Relaxed structures from a DFT study of interstitial H near the interface of Al2O3 on In0.5Ga0.5As(110)

They can include metastable forms and reference structures, such as a clean host or a free molecule. Learned potentials proposed many of the starting structures, and made any amorphous part.

A periodic cell (Al60As54Ga30H5In24O90, charge +1), relaxed in r2SCAN:
263
Lattice="11.849 0 0 0 12.4576 0 0.4713 -0.3127 30.4117" pbc="T T T"
As 1.736 4.277 0.145
As 7.374 8.327 0.17
As 1.7 8.37 0.184
As 1.84 0.224 0.439
As 7.75 4.17 0.425
Ga 3.184 6.305 0.464
Ga 9.041 1.96 0.656
Ga 8.845 6.456 0.663
Ga 2.86 10.423 0.71
Ga 8.935 10.088 0.757
As 7.72 12.334 0.8
Ga 3.025 2.387 0.864
H 8.551 12.36 2.069
In 0.284 4.23 2.355
In 0.273 8.304 2.422
In 0.162 0.046 2.515
As 10.447 6.269 2.523
In 6.086 8.316 2.475
As 10.492 2.161 2.601
In 6.165 4.288 2.553
As 4.463 6.276 2.582
As 10.487 10.348 2.619
As 4.425 10.362 2.577
In 5.89 0.023 2.726
As 4.552 2.23 2.708
As 1.754 0.027 4.605
As 1.716 4.204 4.584
As 7.714 4.21 4.645
Ga 9.088 6.279 4.637
As 1.752 8.294 4.59
As 7.681 8.336 4.569
As 7.649 0.031 4.68
Ga 3.079 2.144 4.723
Ga 9.035 2.115 4.657
Ga 3.148 6.24 4.66
Ga 3.075 10.382 4.669
Ga 9.04 10.408 4.664
In 0.151 0.024 6.696
As 10.396 2.089 6.714
In 0.137 4.171 6.685
In 6.089 4.172 6.727
As 4.485 6.238 6.717
As 10.401 6.251 6.719
In 0.145 8.32 6.675
In 6.09 8.31 6.677
As 4.486 10.389 6.686
As 10.404 10.403 6.706
In 6.068 0.022 6.782
As 4.471 2.102 6.76
Ga 3.104 10.382 8.747
As 1.743 0.005 8.77
As 7.671 0.008 8.836
Ga 3.09 2.092 8.832
Ga 9.036 2.08 8.806
As 1.722 4.16 8.775
As 7.675 4.151 8.807
Ga 3.092 6.233 8.767
Ga 9.036 6.232 8.805
As 1.732 8.312 8.752
As 7.679 8.307 8.76
Ga 9.033 10.391 8.774
As 4.475 6.207 10.801
In 6.07 8.276 10.838
As 4.498 10.365 10.769
As 10.38 10.375 10.829
In 6.054 0.008 10.914
In 11.991 -0.007 10.859
As 4.454 2.069 10.902
As 10.386 2.068 10.878
In 6.068 4.134 10.892
In 11.996 4.132 10.886
As 10.399 6.212 10.878
In 11.991 8.301 10.853
Ga 3.17 10.351 12.837
Ga 8.93 10.38 12.839
As 1.771 -0.059 12.916
As 1.78 4.119 12.943
Ga 3.122 6.201 12.857
As 1.773 8.287 12.896
As 7.632 8.257 12.935
As 7.608 0.016 13.008
Ga 3.124 2.03 13.013
Ga 8.995 2.061 12.952
As 7.626 4.141 13.001
Ga 9.017 6.202 12.953
As 10.278 10.302 14.846
As 4.596 10.409 14.838
In 11.859 -0.1 14.857
As 10.465 2.064 14.949
In 11.972 8.35 14.947
In 12.054 4.113 15.031
As 4.386 6.176 14.963
As 10.458 6.192 14.986
In 6.01 8.226 15.018
In 6.002 4.096 15.102
As 4.457 2.005 15.151
In 6.245 0.007 15.304
Ga 2.623 6.451 16.681
Ga 3.071 10.339 16.721
As 1.614 -0.098 16.908
Ga 8.923 10.264 16.907
Ga 2.799 2.022 17.016
As 7.912 3.854 16.957
Ga 9.031 6.032 16.987
As 7.579 8.062 17.138
As 1.433 8.509 17.145
Ga 9.557 1.808 17.252
As 1.503 4.251 17.318
As 7.821 -0.014 17.435
H 4.061 10.502 17.949
H 7.151 3.993 18.258
O 3.596 6.585 18.319
O 10.326 9.949 18.266
O 10.793 2.784 18.434
O 9.974 5.514 18.837
O 3.39 1.408 18.901
O 10.442 0.437 19.049
O 4.977 4.005 19.148
Al 11.33 4.397 19.074
Al 10.975 11.304 19.188
Al 2.089 0.102 19.276
Al 3.779 5.223 19.392
O 5.157 8.964 19.544
Al 3.857 7.786 19.575
Al 7.032 8.39 19.584
Al 9.73 9.058 19.699
O 8.033 9.825 19.662
O 0.783 11.14 19.719
Al 11.134 1.782 19.944
O 8.754 7.613 19.853
Al 4.016 2.626 20.002
O 6.256 11.525 20.055
O 1.078 1.331 20.249
O 2.767 4.026 20.242
Al 8.987 5.977 20.232
O 3.195 11.225 20.227
O 2.292 8.311 20.343
Al 4.851 10.555 20.287
O 5.914 2.238 20.44
Al 6.234 3.952 20.409
O 0.706 5.652 20.406
O 7.34 5.323 20.527
O 4.5 6.435 20.528
Al 1.88 10.058 20.513
O 10.916 3.568 20.726
O 11.28 8.489 20.651
O 10.059 10.69 20.742
Al 8.092 11.153 20.739
Al 6.283 0.614 20.79
Al 0.782 7.345 20.886
O 8.016 0.469 21.131
O 6.692 7.877 21.362
Al 1.649 4.57 21.497
Al 5.923 6.263 21.602
O 10.632 1.176 21.69
O 3.522 2.088 21.686
Al 1.825 1.755 21.771
O 5.447 4.445 21.937
O 9.808 5.884 21.859
Al 11.178 9.907 21.947
O 5.2 0.343 22.104
O 1.191 9.922 22.136
O 4.999 10.112 22.058
Al 8.975 1.37 22.24
Al 10.18 4.15 22.234
O 7.77 10.414 22.372
O 1.119 3.159 22.54
Al 6.464 9.184 22.514
O 8.703 3.103 22.619
O 2.611 5.38 22.732
O 0.551 7.015 22.703
O 1.376 0.473 22.928
Al 11.43 0.387 23.044
Al 4.77 1.892 23.024
Al 10.61 7.109 22.971
O 5.183 6.545 23.175
O 10.42 8.836 23.161
Al 4.762 11.496 23.232
Al 4.314 4.971 23.349
O 11.012 11.203 23.26
O 8.92 0.391 23.724
O 11.092 4.326 23.731
Al 1.99 9.613 23.692
O 2.867 8.103 23.804
O 6.412 1.905 23.902
Al 1.938 6.566 23.907
Al 7.966 11.313 23.913
Al 7.543 3.257 24.12
O 4.231 3.353 24.06
O 3.337 10.711 24.126
O 4.012 0.657 24.203
O 6.15 8.685 24.16
O 6.271 11.629 24.177
Al 0.43 2.953 24.313
O 11.16 1.507 24.383
Al 4.509 7.619 24.385
Al 2.248 0.56 24.464
O 10.095 6.663 24.594
Al 10.737 9.999 24.565
O 6.877 4.712 24.684
O 3.584 5.984 24.922
O 0.69 9.649 24.862
O 8.888 10.212 24.942
O 2.014 2.193 25.037
Al 9.481 1.234 25.243
Al 6.004 0.593 25.285
Al 11.188 5.288 25.256
O 8.775 2.872 25.361
O 0.859 6.366 25.4
Al 3.677 2.732 25.606
O 1.802 11.976 25.776
O 12.053 3.799 25.882
Al 6.544 8.494 25.883
Al 3.349 11.068 25.943
O 7.715 0.414 25.99
O 7.519 6.998 26.103
Al 9.267 7.026 26.118
O 4.797 8.187 26.104
O 5.055 1.795 26.342
Al 6.821 5.296 26.307
O 10.842 10.498 26.328
O 4.968 11.489 26.297
Al 0.792 10.592 26.499
Al 3.77 5.589 26.648
Al 9.017 10.134 26.749
O 2.982 3.959 26.759
O 10.184 5.655 26.764
O 2.496 9.782 26.838
O 10.057 1.397 26.901
O 7.154 9.798 26.911
O 5.354 5.452 27.123
Al 1.164 6.715 27.13
Al 8.916 3.01 27.164
O 9.56 8.406 27.192
Al 1.309 3.628 27.266
O 2.867 6.959 27.414
O 7.668 4.265 27.499
Al 3.69 8.59 27.474
Al 5.766 10.7 27.678
Al 7.888 0.308 27.755
O 3.333 0.487 27.969
Al 4.926 1.147 28.048
O 0.926 2.028 28.022
O 0.707 5.207 27.976
O 12.206 8.073 27.982
O 9.061 11.447 27.997
O 0.501 11.618 28.064
O 6.254 -0.165 28.33
Al 11.037 1.858 28.26
O 7.975 1.958 28.297
O 10.321 3.491 28.325
Al 10.807 5.177 28.352
Al 1.723 0.425 28.515
O 4.712 9.576 28.467
Al 10.515 8.222 28.699
H 0.977 8.216 28.808
Al 10.693 11.49 28.806
Al 6.866 3.278 28.867
O 5.344 2.483 29.078
O 10.398 6.546 29.372
O 10.669 0.718 29.538
O 10.571 9.816 29.5
H 4.722 6.039 29.731

A periodic cell (Al60As54Ga30H5In24O90, net moment 1 μB), relaxed in r2SCAN:
263
Lattice="11.849 0 0 0 12.4576 0 0.4713 -0.3127 30.4117" pbc="T T T"
As 7.308 8.454 0.144
As 1.625 4.243 0.22
As 1.54 8.434 0.263
As 1.614 0.134 0.361
As 7.58 4.415 0.433
Ga 9.076 2.369 0.627
Ga 8.785 6.594 0.619
Ga 8.891 10.229 0.623
As 7.812 0.087 0.713
Ga 2.695 6.365 0.929
Ga 2.78 2.217 0.976
Ga 2.65 10.474 1.056
H 8.686 0.166 1.947
In 6.052 8.398 2.446
In 0.073 0.096 2.507
In 0.15 4.273 2.46
In 6.028 4.295 2.544
As 10.335 6.334 2.542
In 0.125 8.386 2.519
In 5.953 0.062 2.589
As 10.36 10.429 2.602
As 4.467 2.201 2.703
As 10.401 2.219 2.716
As 4.412 6.35 2.654
As 4.407 10.431 2.708
As 1.662 0.077 4.637
As 7.611 4.238 4.642
As 1.678 4.254 4.625
Ga 8.983 6.311 4.646
As 7.598 8.376 4.589
As 7.585 0.081 4.671
Ga 3.03 2.162 4.74
Ga 8.977 2.158 4.734
Ga 3.052 6.318 4.73
As 1.67 8.374 4.653
Ga 8.958 10.458 4.655
Ga 3.021 10.458 4.757
In 11.929 0.061 6.724
In 6.023 4.207 6.738
In 11.929 4.207 6.711
As 10.327 6.278 6.727
In 6.027 8.357 6.7
In 11.91 8.361 6.719
As 10.325 10.445 6.715
In 6.019 0.063 6.771
As 4.411 2.136 6.788
As 10.333 2.132 6.793
As 4.427 6.284 6.762
As 4.428 10.434 6.765
As 1.678 0.034 8.803
As 7.611 0.042 8.849
As 1.668 4.191 8.803
As 7.612 4.181 8.828
Ga 3.03 6.267 8.802
Ga 8.979 6.257 8.816
As 1.666 8.343 8.79
As 7.627 8.337 8.782
Ga 3.04 10.413 8.802
Ga 8.974 10.427 8.789
Ga 3.033 2.119 8.852
Ga 8.981 2.113 8.859
As 4.424 6.233 10.831
As 4.448 10.384 10.815
In 6.005 0.027 10.926
In 11.938 0.015 10.889
As 4.405 2.089 10.921
As 10.334 2.092 10.926
In 6.014 4.157 10.91
In 11.945 4.155 10.909
As 10.346 6.233 10.896
In 6.025 8.298 10.858
In 11.935 8.325 10.886
As 10.324 10.399 10.852
As 1.731 -0.047 12.94
Ga 3.078 6.219 12.883
As 1.727 8.303 12.927
Ga 3.131 10.364 12.879
Ga 8.883 10.395 12.864
As 7.556 0.028 13.03
Ga 3.085 2.043 13.028
Ga 8.945 2.072 12.982
As 1.742 4.133 12.959
As 7.575 4.153 13.023
Ga 8.968 6.212 12.965
As 7.587 8.27 12.959
In 11.821 -0.099 14.874
As 10.234 10.309 14.873
As 4.554 10.411 14.885
As 10.431 2.068 14.962
In 12.019 4.116 15.041
As 4.348 6.187 14.987
As 10.419 6.193 14.992
In 5.977 8.234 15.046
In 11.925 8.352 14.968
In 5.963 4.107 15.128
As 4.428 2.009 15.161
In 6.214 0.01 15.332
Ga 2.585 6.446 16.7
Ga 3.009 10.316 16.75
As 1.574 -0.106 16.926
Ga 2.776 2.004 17.017
As 7.891 3.852 16.968
Ga 9.008 6.029 16.996
Ga 8.905 10.267 16.952
As 7.557 8.063 17.161
As 1.372 8.485 17.172
Ga 9.543 1.806 17.26
As 1.48 4.237 17.317
As 7.801 -0.003 17.462
H 3.979 10.46 17.995
H 7.157 3.991 18.284
O 3.569 6.592 18.331
O 10.322 9.939 18.3
O 10.796 2.753 18.429
O 9.968 5.491 18.835
O 3.398 1.389 18.88
O 10.449 0.411 19.073
O 4.978 4.007 19.123
Al 11.327 4.373 19.062
Al 10.981 11.283 19.23
Al 2.1 0.079 19.284
Al 3.787 5.226 19.393
Al 3.852 7.789 19.588
Al 7.032 8.389 19.609
O 5.151 8.968 19.57
Al 9.737 9.039 19.733
O 8.052 9.813 19.688
O 0.794 11.113 19.736
Al 11.162 1.755 19.949
O 8.751 7.599 19.855
Al 4.02 2.619 19.973
O 6.272 11.489 20.058
O 2.772 4.016 20.211
Al 8.993 5.966 20.233
O 1.105 1.299 20.261
Al 4.851 10.555 20.324
O 3.194 11.224 20.266
O 5.939 2.236 20.396
Al 6.24 3.954 20.382
O 0.704 5.635 20.399
O 2.287 8.306 20.362
O 7.343 5.326 20.524
O 4.519 6.437 20.519
Al 1.882 10.05 20.56
Al 6.32 0.609 20.73
O 10.938 3.538 20.709
O 11.26 8.462 20.697
O 10.073 10.671 20.794
Al 8.103 11.126 20.778
Al 0.777 7.322 20.894
O 8.046 0.451 21.103
O 6.692 7.884 21.383
Al 1.651 4.536 21.474
Al 5.933 6.259 21.606
O 10.679 1.134 21.698
O 3.546 2.072 21.652
Al 1.859 1.7 21.793
O 9.822 5.866 21.847
O 5.443 4.437 21.906
O 5.245 0.343 22.048
Al 11.167 9.874 22.015
O 4.98 10.116 22.095
Al 9.013 1.341 22.216
Al 10.196 4.13 22.208
O 1.177 9.895 22.175
O 7.78 10.387 22.402
O 1.14 3.12 22.508
Al 6.448 9.182 22.549
O 8.729 3.075 22.575
O 2.618 5.368 22.688
O 0.559 7.004 22.698
O 1.414 0.412 22.957
Al 4.822 1.904 22.968
Al 10.619 7.082 22.992
Al 11.463 0.348 23.069
O 5.186 6.539 23.172
O 10.444 8.809 23.248
Al 4.771 11.54 23.221
Al 4.317 4.961 23.325
O 11.05 11.168 23.344
O 8.945 0.37 23.693
O 11.118 4.285 23.682
Al 1.966 9.585 23.73
O 2.874 8.095 23.835
O 6.444 1.905 23.869
Al 1.946 6.53 23.891
Al 7.984 11.315 23.939
O 4.254 3.34 24.017
O 4.098 0.659 24.127
Al 7.59 3.238 24.083
O 3.219 10.805 24.136
O 6.288 11.629 24.146
O 6.12 8.674 24.186
Al 0.459 2.899 24.274
O 11.171 1.471 24.388
Al 4.503 7.571 24.43
Al 2.363 0.455 24.483
O 6.905 4.693 24.607
O 10.067 6.585 24.582
Al 10.757 9.99 24.672
O 2.046 2.135 24.937
O 3.591 5.93 24.884
O 0.717 9.598 24.96
O 8.913 10.241 24.988
Al 9.475 1.222 25.222
Al 11.187 5.222 25.222
Al 5.99 0.601 25.251
O 8.827 2.883 25.327
O 0.851 6.279 25.327
Al 3.669 2.711 25.546
O 12.045 3.736 25.826
O 7.719 0.44 25.933
Al 6.539 8.415 25.889
Al 3.372 10.9 25.985
O 2.123 12.166 26.049
O 7.496 6.927 26.052
Al 9.246 6.923 26.121
Al 6.813 5.236 26.242
O 4.83 8.108 26.166
O 4.978 11.472 26.207
O 4.993 1.753 26.318
O 10.825 10.289 26.497
Al 3.741 5.49 26.614
O 2.944 3.879 26.712
O 10.195 5.569 26.745
Al 0.778 9.787 26.809
Al 8.966 10.015 26.79
O 9.996 1.326 26.906
O 2.638 9.55 26.864
O 7.117 9.726 26.912
O 5.333 5.257 27.043
Al 8.985 3.032 27.142
Al 1.134 6.675 27.068
Al 1.271 3.558 27.209
O 9.443 8.283 27.217
O 2.82 6.811 27.32
O 7.748 4.311 27.446
O 12.146 8.139 27.565
Al 5.893 10.846 27.553
Al 8.04 0.378 27.701
Al 3.835 8.317 27.701
Al 1.799 0.214 27.839
O 0.951 1.879 27.809
O 0.709 5.155 27.931
O 9.028 11.376 27.934
O 0.728 11.212 27.969
Al 4.974 1.199 28.07
O 6.354 -0.067 28.233
O 3.468 0.372 28.262
Al 11.069 1.722 28.283
O 8.011 2.029 28.277
O 10.414 3.418 28.28
Al 10.832 5.122 28.348
O 4.658 9.979 28.477
Al 10.819 11.277 28.506
Al 10.643 8.159 28.575
Al 6.901 3.356 28.808
H 4.008 10.651 28.75
H 4.584 7.564 28.9
O 5.383 2.585 29.001
O 10.92 0.364 29.29
O 10.456 6.533 29.331
O 10.565 9.716 29.41

A periodic cell (Al60As54Ga30H5In24O90, charge -1), relaxed in r2SCAN:
263
Lattice="11.849 0 0 0 12.4576 0 0.4713 -0.3127 30.4117" pbc="T T T"
As 1.673 4.225 0.22
As 7.33 8.456 0.172
As 1.659 0.194 0.305
As 7.737 0.032 0.411
Ga 9.667 2.728 0.511
As 7.647 4.353 0.471
Ga 3.223 6.121 0.547
Ga 8.751 6.569 0.616
As 1.912 8.389 0.608
Ga 8.854 10.294 0.632
Ga 2.89 2.249 0.909
Ga 2.839 10.65 0.95
H 8.794 0.725 1.272
In 0.142 0.12 2.479
In 6.146 0.069 2.484
In 0.267 4.265 2.463
As 10.381 6.301 2.511
In 6.07 8.367 2.453
In 6.093 4.303 2.561
In 0.113 8.384 2.582
As 10.402 10.466 2.566
As 4.562 2.17 2.67
As 4.444 6.327 2.672
As 4.509 10.484 2.686
As 10.477 2.229 2.796
As 1.725 0.082 4.621
As 7.675 0.088 4.641
As 1.76 4.246 4.64
Ga 9.045 6.311 4.626
As 7.664 8.384 4.574
Ga 9.034 10.464 4.633
Ga 3.117 2.152 4.697
As 7.679 4.237 4.66
Ga 3.111 6.313 4.716
As 1.738 8.383 4.652
Ga 3.087 10.477 4.715
Ga 9.047 2.165 4.765
In 0.141 0.063 6.703
In 6.08 0.064 6.718
In 0.139 4.204 6.7
In 6.077 4.217 6.732
As 10.391 6.282 6.719
In 0.126 8.367 6.713
In 6.094 8.358 6.679
As 4.488 10.434 6.738
As 10.386 10.445 6.711
As 4.474 2.137 6.773
As 10.394 2.132 6.825
As 4.481 6.294 6.761
As 1.734 0.036 8.791
As 7.656 0.044 8.823
Ga 3.091 2.12 8.832
As 1.724 4.193 8.799
As 7.663 4.184 8.831
Ga 3.088 6.271 8.794
Ga 9.036 6.259 8.802
As 1.723 8.347 8.79
As 7.681 8.339 8.775
Ga 3.1 10.416 8.776
Ga 9.026 10.431 8.773
Ga 9.03 2.113 8.868
As 4.468 6.235 10.835
In 6.071 8.299 10.842
As 4.494 10.387 10.802
As 10.368 10.404 10.845
In 6.051 0.031 10.899
In 11.986 0.019 10.87
As 4.449 2.092 10.919
As 10.379 2.094 10.939
In 6.062 4.16 10.905
In 11.993 4.156 10.895
As 10.392 6.235 10.894
In 11.979 8.329 10.874
As 1.765 -0.044 12.932
Ga 3.114 6.218 12.878
As 1.762 8.305 12.922
Ga 3.166 10.366 12.859
Ga 8.922 10.399 12.851
As 7.593 0.032 13.015
Ga 3.122 2.045 13.023
Ga 8.985 2.075 12.989
As 1.773 4.133 12.96
As 7.614 4.157 13.027
Ga 9.011 6.217 12.962
As 7.626 8.273 12.95
In 11.85 -0.095 14.863
As 10.26 10.311 14.868
As 4.586 10.417 14.865
As 10.454 2.067 14.983
In 12.044 4.117 15.038
As 4.376 6.188 14.986
As 10.449 6.2 15.002
In 6.004 8.236 15.027
In 11.96 8.362 14.964
In 5.992 4.107 15.123
As 4.449 2.014 15.168
In 6.24 0.017 15.309
Ga 2.606 6.449 16.692
Ga 3.057 10.344 16.742
As 1.596 -0.098 16.92
Ga 8.905 10.264 16.931
Ga 2.788 2.017 17.027
As 7.907 3.844 16.975
Ga 9.019 6.025 16.996
As 7.561 8.059 17.155
As 1.421 8.511 17.164
Ga 9.57 1.786 17.287
As 1.488 4.248 17.322
As 7.804 -0.012 17.451
H 4.042 10.515 17.972
H 7.155 4.005 18.28
O 3.573 6.582 18.331
O 10.303 9.943 18.292
O 10.81 2.766 18.448
O 9.961 5.498 18.842
O 3.375 1.395 18.9
O 10.43 0.429 19.066
O 4.959 3.997 19.134
Al 11.323 4.388 19.095
Al 10.95 11.292 19.223
Al 2.073 0.087 19.288
Al 3.767 5.215 19.396
Al 3.833 7.781 19.59
Al 7.007 8.386 19.605
O 5.127 8.966 19.564
Al 9.71 9.04 19.721
O 8.022 9.812 19.687
O 0.763 11.121 19.725
O 8.726 7.597 19.857
Al 11.131 1.766 19.976
Al 4 2.615 20.002
O 6.245 11.501 20.06
O 2.75 4.014 20.226
Al 8.968 5.962 20.232
O 3.164 11.216 20.244
O 1.073 1.304 20.27
Al 4.824 10.558 20.314
O 5.912 2.22 20.399
Al 6.221 3.936 20.391
O 0.674 5.623 20.393
O 2.264 8.296 20.353
O 7.318 5.315 20.524
O 4.488 6.429 20.528
Al 1.851 10.044 20.537
O 10.89 3.541 20.731
O 11.247 8.464 20.662
Al 6.288 0.603 20.772
O 10.043 10.676 20.774
Al 8.073 11.131 20.775
Al 0.753 7.319 20.886
O 8.015 0.45 21.137
O 6.658 7.874 21.375
Al 1.626 4.535 21.487
Al 5.909 6.24 21.601
O 10.632 1.135 21.715
O 3.516 2.074 21.681
Al 1.823 1.712 21.802
O 9.788 5.862 21.845
O 5.415 4.416 21.906
Al 11.144 9.883 21.989
O 5.202 0.332 22.075
O 4.945 10.117 22.083
Al 10.15 4.126 22.235
O 1.149 9.891 22.151
Al 8.973 1.334 22.269
O 7.734 10.401 22.395
O 1.098 3.129 22.515
Al 6.416 9.186 22.53
O 8.686 3.07 22.604
O 2.598 5.361 22.697
O 0.532 6.994 22.688
O 1.365 0.427 22.954
Al 4.783 1.879 23.019
Al 10.589 7.084 22.97
Al 11.418 0.355 23.092
O 5.171 6.497 23.172
O 10.384 8.808 23.181
Al 4.718 11.526 23.243
Al 4.294 4.932 23.338
O 11.009 11.166 23.319
O 8.911 0.357 23.746
O 11.08 4.302 23.701
Al 1.931 9.573 23.713
O 2.855 8.086 23.793
O 6.411 1.867 23.899
Al 1.926 6.529 23.897
Al 7.929 11.308 23.951
O 4.031 0.643 24.149
Al 7.548 3.204 24.127
O 4.232 3.328 24.054
O 3.176 10.794 24.113
O 6.083 8.662 24.154
O 6.233 11.611 24.18
Al 0.414 2.916 24.303
O 11.141 1.473 24.414
Al 4.482 7.555 24.378
Al 2.29 0.505 24.481
O 6.854 4.659 24.642
O 10.06 6.615 24.565
Al 10.69 9.968 24.625
O 2.016 2.174 24.949
O 3.542 5.933 24.902
O 0.635 9.544 24.893
O 8.856 10.192 24.947
Al 11.184 5.261 25.236
Al 5.98 0.558 25.327
Al 9.444 1.179 25.317
O 8.777 2.835 25.353
O 0.861 6.325 25.359
Al 3.642 2.711 25.597
O 12.053 3.789 25.831
Al 6.509 8.404 25.861
O 7.685 0.389 26.015
O 7.47 6.913 26.028
Al 3.283 10.976 25.956
O 1.994 12.18 26.006
Al 9.216 6.946 26.092
O 4.805 8.013 26.095
O 4.979 1.74 26.341
Al 6.791 5.218 26.278
O 4.902 11.406 26.259
O 10.771 10.283 26.438
Al 3.72 5.51 26.64
O 2.915 3.901 26.75
O 10.196 5.642 26.733
O 2.545 9.548 26.679
Al 0.697 9.783 26.735
Al 8.888 10.007 26.756
O 7.062 9.721 26.87
O 9.995 1.342 26.978
O 5.311 5.323 27.076
Al 1.139 6.694 27.11
Al 8.932 2.969 27.168
O 9.403 8.294 27.196
Al 1.224 3.555 27.254
Al 3.734 8.457 27.447
O 7.69 4.264 27.475
O 2.853 6.871 27.451
O 12.127 8.152 27.578
Al 5.714 10.673 27.655
Al 1.673 0.23 27.844
Al 7.918 0.278 27.84
O 0.859 1.902 27.855
O 0.706 11.148 27.928
O 8.999 11.325 27.912
O 0.696 5.184 27.955
Al 4.91 1.155 28.095
O 3.343 0.467 28.172
O 10.351 3.485 28.182
O 6.209 -0.186 28.269
O 7.939 1.972 28.295
Al 10.795 5.151 28.327
O 4.684 9.508 28.417
Al 10.984 1.759 28.486
Al 10.79 11.219 28.462
Al 10.581 8.158 28.56
Al 6.881 3.302 28.876
O 5.351 2.524 29.059
O 10.961 0.244 29.284
O 10.44 6.547 29.33
O 10.553 9.687 29.408
H 4.699 6.013 29.78
H 1.508 8.267 29.799
